First-principles data

With r²SCAN, we obtain for Rh₆Al₅Si (Immm) a Rh–Si nearest-neighbor distance of 2.53 Å and a Rh–Al nearest-neighbor distance of 2.56 Å.

With r²SCAN, we obtain for Fe₃Ni₃Ga₂ (Pmmm) a Ni–Ga nearest-neighbor distance of 2.47 Å, a shortest Fe–Fe distance of 2.50 Å and a Fe–Ni nearest-neighbor distance of 2.53 Å.

With r²SCAN, we obtain for ScAgZn₁₄ (Amm2) a shortest Zn–Zn distance of 2.53 Å, an Ag–Zn nearest-neighbor distance of 2.70 Å and a Sc–Zn nearest-neighbor distance of 2.75 Å.

Calculations on SrCaPd₂ (Amm2) with r²SCAN yield a shortest Pd–Pd distance of 2.75 Å, a Ca–Pd nearest-neighbor distance of 3.06 Å and a Sr–Pd nearest-neighbor distance of 3.11 Å.

Calculations on Ti₆NbZn₅ (Cmmm) with r²SCAN yield a Ti–Zn nearest-neighbor distance of 2.68 Å and a Ti–Nb nearest-neighbor distance of 2.73 Å.

With r2SCAN+rVV10, we obtain for YScAsTe (R3m) a Sc–As nearest-neighbor distance of 2.69 Å, an Y–As nearest-neighbor distance of 2.86 Å and a Sc–Te nearest-neighbor distance of 3.00 Å.

Calculations on RuRh₄In₅ (P4/mmm) with r²SCAN yield a Rh–In nearest-neighbor distance of 2.75 Å and a Ru–In nearest-neighbor distance of 2.76 Å.

Calculations on sulvanite-type Cu₃VTe₄ with r2SCAN+rVV10 yield a Cu–Te nearest-neighbor distance of 2.54 Å and a V–Te nearest-neighbor distance of 2.56 Å.

With r2SCAN+U, we obtain for RbPaVO₄ (Imma) a Pa–O nearest-neighbor distance of 2.10 Å, a V–O nearest-neighbor distance of 2.20 Å and a Rb–O nearest-neighbor distance of 2.54 Å.

Calculations on Zr₂Pd₂In (P4₂/mnm) with r²SCAN yield a Zr–Pd nearest-neighbor distance of 2.74 Å and a Pd–In nearest-neighbor distance of 2.95 Å.

Calculations on Ag2Zn3Al3 (C2/m) with r²SCAN yield a shortest Zn–Zn distance of 2.59 Å, an Ag–Al nearest-neighbor distance of 2.67 Å and a shortest Al–Al distance of 2.70 Å.

With r²SCAN, we obtain for SrPd₄Al₆ (P6̄m2) a Pd–Al nearest-neighbor distance of 2.54 Å and a Sr–Pd nearest-neighbor distance of 3.30 Å.